RbTl4AgO2S [P4/mmm] by MACE-MPA-0 (machine-learned potential) (remark: doubtful: the cell and its end members may not have kept one structure) -> enthalpy of mixing ΔH_mix from the P4/mmm end members Rb5AgO2S and Tl5AgO2S -12.43 meV atom⁻¹
Rb2Tl3AgO2S [Pmm2] by PBEsol+D3(BJ) (remark: doubtful: it includes the strain energy of another functional's geometry) -> enthalpy of mixing ΔH_mix from the P4/mmm end members Rb5AgO2S and Tl5AgO2S 4.485 meV atom⁻¹